DFT results

Compound; Space group; Case; Method; Remark; Result
gaseous GaMe2Br⁻; -; doublet, anion of: bromodimethylgallium; ωB97X-D3(BJ); -; "net Hirshfeld charge on the Ga atom 0.07 e; net charge on each methyl ligand from Hirshfeld population analysis -0.31 e; net Hirshfeld charge on the Br atom -0.44 e; Hirshfeld spin density on Ga 0.71; Hirshfeld spin population on each methyl ligand 0.11; Hirshfeld spin density on Br 0.07"
diamond cubic Si; Fd3̄m, no. 227; substitutional Sc, charge 0, spin 1/2, about Cs symmetry, nucleus: Si with 4 Si at 2.35 to 2.36 Å, 7.19 Å from the atom with the most spin; r²SCAN on HSE06 geometries; "sensitive to the k-mesh; the isotropic part lacks core polarization"; "²⁹Si isotropic hyperfine coupling constant -4.69 MHz; ²⁹Si anisotropic HFCC A_aniso (A∥ = A_iso + 2A_aniso) -1.30 MHz"
glassy InGaZnO₄; -; "Ga atom (bonded to 5 O; to 4 O without the defect; 3.83 Å from the defect) at an O vacancy (charge +2; the missing O was bonded to 2 Ga and 1 Zn; nearest metals Zn at 1.8 Å, Ga at 2.2 Å, Ga at 2.3 Å, Zn at 2.9 Å and Zn at 3.4 Å)"; r2SCAN meta-GGA; "such values missed their lab check; a learned potential made the glass; the sign means little, as η is near 1"; "C_Q(⁷¹Ga) 16.7 MHz; quadrupolar asymmetry parameter η_Q 0.91"
2H-AlN; -; N self-interstitial, charge -2, spin 1/2, about Cs symmetry, nucleus: Al with 4 N at 1.75 to 1.92 Å, 1.75 Å from the atom with the most spin; DD-PBE0 on HSE06 geometries; "this charge is never the stable one; the isotropic part lacks core polarization"; "²⁷Al isotropic hyperfine coupling constant -16.8 MHz; axial hyperfine coupling constant b of ²⁷Al with A∥ = a + 2b 2.53 MHz"